Simulation summary

## Na8Bi2Se (space group Immm, orthorhombic)
r2SCAN+rVV10 results
average QTAIM atomic volume of Na: 11.6 Å³
average QTAIM atomic volume of Bi: 75.1 Å³
average QTAIM atomic volume of Se: 58.7 Å³